First-principles data

compound  system  theory  remark  result
largely disordered AlY/ZrO2, with 2 interfacial O atoms per nm²  -  r²SCAN with HSE06 band edges  a learned potential made the glass; doubtful  ΦBp 4.402 eV
P63/mmc Ho (10-10)/P3221 SiO2 (10-10)  -  r²SCAN+rVV10 with HSE06 band edges  this method failed a lab check: a barrier's change between two metals on one substrate; 4f levels left out  ΦBn 1.78 eV; ΦBp 6.09 eV
Fm-3m ZrO2 (110)/Pbca HfO2 (011) heterojunction  -  r²SCAN+rVV10 with HSE06 band edges  -  ΔEv (ZrO2 relative to HfO2) 0.70 eV; ΔEc (ZrO2 relative to HfO2) -0.32 eV
VRh3 on top of CdZnTe2 (001)  -  r²SCAN with HSE06 band edges  this method failed its lab check  ΦBn 0.91 eV; ΦBp 0.56 eV
P-4m2 InGaP2 (100) [zincblende (110)]/P-3m1 HfS2 (0001) heterojunction  -  r²SCAN+rVV10 with HSE06 band edges  -  ΔEv (InGaP2 relative to HfS2) 1.10 eV; ΔEc (InGaP2 relative to HfS2) 1.03 eV
Ba0.5Pb0.5SnO3/SrHfO3 on KTaO3(001)  -  a dielectric-dependent hybrid with spin–orbit coupling  -  ΔEv (Ba0.5Pb0.5SnO3 relative to SrHfO3) 0.627 eV; calculated band gap of Ba0.5Pb0.5SnO3 3.159 eV; calculated band gap of SrHfO3 6.313 eV
interface of GaSb with Cd0.625Mg0.375Se0.8125Te0.1875 (substrate: GaSb(110))  -  HSE06 with spin–orbit coupling  -  ΔEv (GaSb relative to Cd0.625Mg0.375Se0.8125Te0.1875) 1.545 eV; calculated band gap of GaSb 0.593 eV; calculated band gap of Cd0.625Mg0.375Se0.8125Te0.1875 1.860 eV
P-3m1 La2O2Se(0001) on Pnma GeS(001)  -  r²SCAN+rVV10  -  work of separation W_sep 0.57 J m⁻²; d_min (film–substrate) 1.86 angstrom; interfacial dipole energy -1.50 eV
Pbcn W2C(010) on R-3m KLuS2(10-14)  -  r²SCAN+rVV10 with HSE06 band edges  this method failed a lab check: a barrier's change between two metals on one substrate  ΦBn 0.97 eV; ΦBp 2.31 eV
R-3m ScAlCO (01-12) covered by P-3m1 HfTe2 (0001)  -  r²SCAN+rVV10  -  d_min (film–substrate) 2.87 angstrom; interfacial dipole energy 1.31 eV
crystalline Os/HfSiO4, with 7 interfacial O atoms per nm²  -  r²SCAN with HSE06 band edges  a learned potential made the glass; doubtful  ΦBp 2.944 eV
interface between AlTaO4 and Ge  -  dielectric-dependent PBE0  a learned potential made the glass; this method failed its lab check  calculated insulator bandgap Eg 6.361 eV
TiSi(101) film on Si(001) substrate, Ni on the Ti site at the interface  1.69×10¹⁴/cm²  DFT-HSE06  another sort of site lies lower; a lone dopant may differ; an idealized interface; the same calculation in r2SCAN failed its lab check  interfacial interstitial energy relative to the main interface site -1.74 eV; energy on the Ti site in the first atomic layer of TiSi relative to the main interface site 0.00 eV; energy for Ti-site substitution in the second TiSi atomic layer with respect to the main interfacial site 0.11 eV; energy for Ti-site substitution in the TiSi interior with respect to the main interfacial site 0.22 eV
interface between Sr0.8Nb0.2O1.3 and GaN  -  r²SCAN with hybrid band edges  a learned potential made the glass  valence band discontinuity (barrier for holes) 0.343 eV
P21/m ZrS3 (001) covered by Pnnm RuSb2 (110)  -  r²SCAN+rVV10  -  work of separation W_sep 0.32 J m⁻²; d_min (film–substrate) 3.13 angstrom; interfacial dipole energy -0.55 eV
interface between Sc0.6Ta0.4O1.9 and 4H-SiC  -  DFT-r2SCAN  a learned potential made the glass  dielectric film density 5.286 g/cm³; high-frequency dielectric constant of the insulator 3.928
interface between Zn0.7Sc0.3O0.7N0.3 and 4H-SiC  -  DFT-r2SCAN  a learned potential made the glass  dielectric film density 4.718 g/cm³; high-frequency dielectric constant of the insulator 4.816
V3Rh on top of InP (110)  -  r²SCAN with HSE06 band edges  this method failed its lab check  ΦBn 0.24 eV; ΦBp 1.09 eV
I4/mmm SrO2 (001)/Ia-3 In2O3 (100) heterojunction  -  r²SCAN+rVV10 with HSE06 band edges  -  ΔEv (SrO2 relative to In2O3) 0.36 eV; ΔEc (SrO2 relative to In2O3) 2.46 eV
GaSe on MoTeS  -  r²SCAN+rVV10  -  binding energy between the layers 14.86 meV Å⁻²; van der Waals gap 3.37 angstrom; interface dipole potential step -0.105 eV
P4/mmm FePd (101)/P42/n Ag4SiO4 (110)  -  r²SCAN+rVV10 with HSE06 band edges  this method failed a lab check: a barrier's change between two metals on one substrate  ΦBn 0.39 eV; ΦBp 1.41 eV
Hf3Rh5 on top of 6H-SiC (0001)  -  r²SCAN with HSE06 band edges  this method failed its lab check  ΦBn 1.04 eV; ΦBp 1.87 eV
P212121 Ag2SiO3 (001) covered by Pm-3m Ti3AlN (110)  -  r²SCAN+rVV10  this method failed a lab check: work of separation  work of separation W_sep 3.97 J m⁻²
interface of KTaO3 with KTa0.75Nb0.25O3 (substrate: K0.5Na0.5Ta0.5Nb0.5O3(001))  -  a dielectric-dependent hybrid with spin–orbit coupling  this method failed a lab check: barrier for electrons  ΔEc (KTa0.75Nb0.25O3 relative to KTaO3) -0.256 eV
Cr3Si on top of CdSe (0001)  -  DFT-r2SCAN  -  interfacial energy per unit area (γ_int) 1.62 J m⁻²
interface between Ca2Ta2O7 and 4H-SiC  -  r²SCAN with hybrid band edges  a learned potential made the glass  valence band discontinuity (barrier for holes) 2.942 eV
Ca on top of 4H-SiC (000-1)  -  DFT-r2SCAN  -  interfacial energy per unit area (γ_int) 1.16 J m⁻²
R-3m CdCN2 (01-12)/P-4m2 InGaAs2 (100) [zincblende (110)] heterojunction  -  r²SCAN+rVV10 with HSE06 band edges  -  ΔEv (CdCN2 relative to InGaAs2) -1.00 eV; ΔEc (CdCN2 relative to InGaAs2) 2.04 eV
LaZn5 on Ga2AsP(001)  -  r²SCAN with HSE06 band edges  this method failed its lab check  ΦBn 0.68 eV; ΦBp 1.13 eV
I4/mcm CsN3 (101) covered by C2/m Nb6C5 (11-1)  -  r²SCAN+rVV10  this method failed a lab check: work of separation  work of separation W_sep 1.62 J m⁻²
R-3c Ga2O3 (01-12) covered by Cm ScAl3N4 (010) [wurtzite (11-20)]  -  r²SCAN+rVV10  -  work of separation W_sep 3.38 J m⁻²; d_min (film–substrate) 1.82 angstrom; interfacial dipole energy -0.99 eV
interface of InGaP (In content 25%) with AlGaAs (Al content 6.25%) (substrate: GaAs(001))  -  HSE06 with spin–orbit coupling  -  ΔEc (Al0.0625Ga0.9375As relative to In0.25Ga0.75P) -0.210 eV; ΔEv (In0.25Ga0.75P relative to Al0.0625Ga0.9375As) -0.335 eV; calculated band gap of In0.25Ga0.75P 1.919 eV; calculated band gap of Al0.0625Ga0.9375As 1.373 eV